{"formula": "amorphous Si₃N₄ with 4.3 NH₂ and 4.3 NH per 100 Å² of surface", "case": "reaction [C5H7O2]* + Ru(dmbd)(CO)3 → [C5H7O2]Ru(dmbd)(CO)2* + CO (Ru(dmbd)(CO)3 = tricarbonyl(2,3-dimethylbutadiene)ruthenium) at a full inhibitor layer of acetylacetone (enol) (bound by Hacac + NH2* → C5H7O2* + NH3; 3.4 per nm²), 1.16 nm² cell, gas at 10 Pa", "xc": "transition-state theory on rev-vdW-DF2//r2SCAN+rVV10", "remark": "not checked against measurements; an unconfirmed saddle; its edge-sharing tetrahedra may be unusually reactive; one patch of a glass that a learned potential made; the slab has a lower form; with estimated vibrations", "log10 of the net rate per site in s⁻¹ at 150 °C, ignoring competing reactions": -13.6, "log10 of the net rate per site in s⁻¹ at 250 °C, ignoring competing reactions": -11.1, "log10 of the net rate per site in s⁻¹ at 350 °C, ignoring competing reactions": -9.3}
{"formula": "amorphous SiO2 with 4.1 OH per nm²", "case": "reaction Mo(PhEt)2 → Mo(PhEt)* + PhEt (Mo(PhEt)2 = bis(ethylbenzene)molybdenum), 1.45 nm² cell, gas at 10 Pa", "xc": "transition-state theory on optB88-vdW//r2SCAN+rVV10", "remark": "r2SCAN+rVV10 missed its lab check on sticking probabilities; a lower path may exist; from a constrained structure, not a true saddle; one patch of a glass that a learned potential made; the slab has a lower form; with estimated vibrations", "log10 of the net rate per site in s⁻¹ at 150 °C, ignoring competing reactions": -15.4, "log10 of the net rate per site in s⁻¹ at 250 °C, ignoring competing reactions": -11.2, "log10 of the net rate per site in s⁻¹ at 350 °C, ignoring competing reactions": -9.5, "log10 of the net rate per site in s⁻¹ at 450 °C, ignoring competing reactions": -8.4}
{"formula": "clean Ru(0001) surface", "case": "reaction Ru(EtCp)2 → C14H17Ru* + H* (by C-H scission; Ru(EtCp)2 = bis(ethylcyclopentadienyl)ruthenium) at a full inhibitor layer of butylphosphonic acid (bound by BuPO3H2 → PC4H10O3* + ½ H2; 5.7 per nm²), 1.57 nm² cell, gas at 10 Pa", "xc": "transition-state theory on r2SCAN+rVV10", "remark": "not checked against measurements; a structure isn't fully relaxed; a surface atom is drawn up, over an unknown barrier; from a constrained structure, not a true saddle; the final products' energy is unknown; the reference layer relaxed to a lower form; with estimated vibrations", "log10 of the net rate per site in s⁻¹ at 150 °C, ignoring competing reactions": -90.7, "log10 of the net rate per site in s⁻¹ at 250 °C, ignoring competing reactions": -73.7, "log10 of the net rate per site in s⁻¹ at 350 °C, ignoring competing reactions": -62.1}
{"formula": "amorphous Al2O3 with 7.2 OH per nm²", "case": "reaction O-H* + MoO2Cl2 → O-MoO2Cl* + HCl at a full inhibitor layer of methanesulfonic acid (bound by MeSO3H + OH* → CH3SO3* + H2O; 3.6 per nm²), less one molecule per cell,, 1.11 nm² cell, gas at 10 Pa", "xc": "transition-state theory on HSE06-D3(BJ)//r2SCAN+rVV10", "remark": "not checked against measurements; one patch of a glass that a learned potential made; the slab has a lower form; with estimated vibrations", "log10 of the net rate per site in s⁻¹ at 250 °C, ignoring competing reactions": 0.8, "log10 of the net rate per site in s⁻¹ at 400 °C, ignoring competing reactions": 0.6, "log10 of the net rate per site in s⁻¹ at 550 °C, ignoring competing reactions": 0.5}